Calculated properties

compound, space group, system, functional, remark, result, expt.
NaYMnWO6, Pc, -, hybrid DFT (HSE06), -, calculated band gap Eg 3.29 eV, -
YNiSi3, Cmmm, "(101)-oriented surface, treated as non-magnetic", DFT (r2SCAN), -, surface energy γ 1.57 J/m², -
tetravanadium heptoxide (V4O7), P-1, -, "HSE06 (on a learned potential's structures, which DFT didn't relax again where its forces were small, with any size correction from that potential's own relaxations, and in HSE06's lattice)", -, copper interstitial migration energy along the most favorable pathway (HSE06) 0.57 eV, -
Mg8TcSn7Sb16, P-4, (111) surface, r2SCAN+rVV10, may be polar, surface energy γ 0.61 J/m², -
Mg3Zn3Te4Se2, P-4m2, -, hybrid DFT (HSE06), -, calculated band gap Eg 2.30 eV, -
KBa7V4O16TeI, P1, substitutional N impurity at the O site, "r2SCAN, against HSE06's band edges", -, acceptor transition level of the dopant relative to the valence-band maximum 1.21 eV; depth of the defect's deepest level from the nearer band edge 1.21 eV, -
cassiterite (tin dioxide), -, -, an optimally tuned hybrid with spin-orbit coupling, -, calculated band gap Eg 3.63 eV, band gap 3.5 eV (rutile)
Y2MgNiO6, R-3, -, r2SCAN+U, -, enthalpy of formation -2.81 eV per atom, -
Li2Ca2MgSn2Te6, R3m, -, r2SCAN+rVV10, -, modulus of elasticity in shear 17 GPa; modulus of elasticity in tension 44 GPa, -
TaNb5BiTe, Pmm2, -, DFT (r2SCAN), -, mass density 10.89 g/cc; energy relative to competing phases 68 meV atom⁻¹; E_coh per atom 5.66 eV per atom; density of states at the Fermi level 0.42 per eV per atom, -
CaMg(CO3)2, Pnnm, -, DFT (r2SCAN), -, total magnetic moment per atom 0.00 μ_B/atom, -
Na2S·5H2O, Cmcm, -, r2SCAN+rVV10, -, modulus of elasticity in shear 12 GPa; modulus of elasticity in tension 33 GPa, -
HgNbO3, Pm-3m, (210)-oriented surface, DFT (r2SCAN), perhaps lowered by a distortion, surface energy γ 0.31 J/m², -
Mg2Ni3O6, C2/m, -, hybrid DFT (HSE06), -, "calculated smallest direct band-gap energy Eg,dir 2.33 eV", -
SrY4Si3O13, P-6, (0001) surface, DFT (r2SCAN), -, surface energy γ 0.98 J/m², -
ScGe3Nb10S20, C2/m, (001) surface, DFT (r2SCAN), -, surface energy γ 0.08 J/m², -
GeTa2Te4, Pnnm, -, hybrid DFT (HSE06), -, calculated band gap Eg 0.51 eV, -
AuScW2N4, R-3m, (10-11)-oriented surface, DFT (r2SCAN), -, surface energy γ 2.02 J/m², -
TlGaTi4O10, I4/m, -, DFT (r2SCAN), -, enthalpy of formation -2.90 eV per atom, -
Ta3Ni2Si, Fd-3m, "(311)-oriented surface, treated as non-magnetic", DFT (r2SCAN), -, surface energy γ 2.83 J/m², -
Ni7H8, Fm-3m, -, DFT (r2SCAN), -, mass density 7.26 g/cc; energy relative to competing phases 8 meV atom⁻¹; E_coh per atom 3.42 eV per atom; density of states at the Fermi level 0.29 per eV per atom, -
Cs2AgVTe4, Fddd, -, r2SCAN+rVV10, -, enthalpy of formation -0.74 eV per atom, -
Sc3Si2, P63mc, -, DFT (r2SCAN), -, mass density 3.26 g/cc; energy relative to competing phases 49 meV atom⁻¹; E_coh per atom 5.06 eV per atom; density of states at the Fermi level 0.63 per eV per atom, -
MgWN2, P21/m, -, r2SCAN+rVV10, -, bulk modulus K 251 GPa, -